According to PBEsol, Ca5As8 (C2/m) has a hole effective mass m_h* harmonically averaged over directions of 0.241 m0, a Hill shear modulus of 31.21 GPa, a Hill-averaged Young's modulus of 77.05 GPa, a maximum zone-centre vibrational frequency of the computational cell of 263.3 cm^-1, a Poisson's ratio from the Hill-averaged bulk and shear moduli of 0.234 and a longitudinal wave speed c_L in a polycrystal of 4.663 km/s. According to LDA, BeSiSb2 (I-42d) has a hole effective mass m_h* harmonically averaged over directions of 0.158 m0.